Q: What does harmonic transition-state theory on rev-vdW-DF2 give for CH$_{2}$CH(ads) → C$_{2}$H$_{2}$(ads) + H(ads) on the Rh(100) surface (remark: this method missed its lab check on barriers)?
A: The log10 of the forward rate constant in s⁻¹ (200 °C) is 12.7, the log10 of the forward rate constant in s⁻¹ (300 °C) is 12.8, the log10 of the forward rate constant in s⁻¹ (400 °C) is 12.9 and the log10 of the backward rate constant in s⁻¹ (300 °C, per site at unit coverages) is 6.6.

Task: estimate the r2SCAN-D4//rev-vdW-DF2 result for solid Hf2(C6H15NSi)2(NMe2)4 (C6H15NSi has SMILES CC(C)(C)[Si](C)(C)[N-2]) (crystalline molecular solid, P21/c symmetry, primitive-cell Z = 2) (remark: the same calculation in rev-vdW-DF2 missed its lab check on differences between like compounds; melting and decomposition are ignored; this method overstates metal-organics' vapor pressures, on average over tenfold).
Answer: log10 of the vapor pressure in Pa (25 °C) -3.0, log10 of the vapor pressure in Pa (125 °C) 2.8, log10 of the vapor pressure in Pa (175 °C) 4.7, log10 of the vapor pressure in Pa (225 °C) 6.3 and sublimation temperature at a vapor pressure of 1 Torr 383 K

Task: estimate the HISS result for Ag on Ti's site in tetragonal SrTiO3 (space group I4/mcm) (net spin 2 μB at charge -1 and 1 μB at charge -2) (remark: depends on the cell's size; may include a distortion of the host itself; such barriers missed their lab check, and real ones can be far lower).
Answer: Marcus capture barrier (electron capture at charge -1) 0.26 eV, classical capture barrier from the configuration-coordinate curves (hole capture at charge -2) 0.14 eV and Marcus capture barrier (hole capture at charge -2) 0.10 eV

Q: What does PBEsol on HSE06 geometries give for a copper–gallium defect pair (Cu$_{\mathrm{i}}$–Ga$_{\mathrm{Si}}$) in α-quartz silica (space group P3$_{2}$21) (charge +1, spin 1/2, about C1 symmetry, nucleus: Cu with 4 O at 1.85 to 2.37 Å, part of the defect and with the most spin)?
A: The net spin on the atom (in its Voronoi cell) is 0.608 electrons.

Task: estimate the HISS + transition-state theory with a kT/h prefactor result for a vacant O site near the boundary between a nitrided SiO$_{2}$ film and the polar faces of the 4H polytype of SiC (2.1 Å into the amorphous SiO2 from interface 1, the Si face, (0001), of 4H-SiC against nitrided SiO2, total charge 0, reaction: Si-Si + HF → Si-F + H-Si) (remark: one path at one site in one model; an end point may not be fully relaxed; not checked against measurements).
Answer: log10 of the zero-point-corrected forward rate per second (at 125 °C) 1.3, log10 of the zero-point-corrected forward rate per second (at 400 °C) 6.3, log10 of the zero-point-corrected reverse rate per second (at 125 °C) -32.3 and log10 of the zero-point-corrected reverse rate per second (at 400 °C) -13.6

Q: What does harmonic transition-state theory on rev-vdW-DF2 give for the reaction SiH3N(CH3)2* → N(CH3)2* + SiH3* on Ni-terminated δ-Ni2Si(100) (axes b < a < c) precovered with 2.9 PF3 per nm² (surface cell area 1.05 nm²) (remark: this method missed its lab check on clean surfaces' barriers; the layer rearranges into a higher form than its reference, and a lower one may exist; an adsorbed state may be short-lived; it may split as it lands; may be too fast, as any rise to the separated fragments isn't counted)?
A: The log10 of the forward rate constant in s⁻¹ (200 °C) is 4.5, the log10 of the forward rate constant in s⁻¹ (300 °C) is 6.0 and the log10 of the forward rate constant in s⁻¹ (400 °C) is 7.0.

Task: estimate the G0W0@ωB97X-D3(BJ)//ωB97X-D3(BJ) result for gaseous ZnH(vinyl) (name: hydrido(vinyl)zinc) (remark: not checked against measurements).
Answer: binding energy of occupied level 8 (counted from the highest, with levels of like energy grouped) 23.9 eV

Task: estimate the r2SCAN+rVV10 result for the band of the antisymmetric B-H stretch of BH2 bonded to C and Si (one mode per cell) at the reacting site after the step BH3(g) → BH2* + H* (at the two atoms of one dimer (bare Si and bare C)) on clean Si(001)-2×1 (2.4 nm² cell) (remark: the product may have lower forms).
Answer: harmonic wavenumber 2605 cm-1, anharmonic wavenumber (Morse estimate) 2504 cm-1 and harmonic wavenumber with D in place of H 1950 cm-1